Compound; Space group; Functional; Remark; Formation energy [eV/atom]
Zn2Ru4HfGe; P4/mmm; vdW-DF2; -; -0.20
MgC4O4; I41/amd; r2SCAN; -; -1.08
Ta4ReTe10; Cm; r2SCAN; doubtful: it includes the strain energy of another functional's geometry; -0.33
V6N; P-31m; RPA@PBEsol; doubtful: it includes the strain energy of another functional's geometry; -0.27